First-principles data

Crystal & Symmetry & Case & Method & Electron band mass [m0] \\
\hline
Sn₂Ge₆Se₆TeS & Imm2, No. 44 & - & r2SCAN meta-GGA & 0.26 \\
Ge₂STe & Pmc2₁, No. 26 & freestanding sheet, 2-layer stack & rVV10 & 0.19 \\